Computed values

Formula  System  Method  Remark  Si 2p chemical shift relative to the same atom in the absence of the defect [eV]
SiO2 on Si(001) (model 2)  Si atom (bonded to 1 O at 1.65 Å and 3 Si at 2.32 to 2.39 Å; 1.7 Å from the defect's centre; 1.2 Å into the Si from the interface) at an O vacancy with added H (charge 0; spin moment 1 μB; 1.1 Å into the Si from the interface) in a stack  PBEsol ΔSCF on HSE06 geometries  atoms' shifts narrowly missed their lab check; one small model of the interface; the mean of any spin-split line; the passivant doesn't stay bonded at the defect; the frozen core made Si's shifts 12% too large in test molecules  -0.74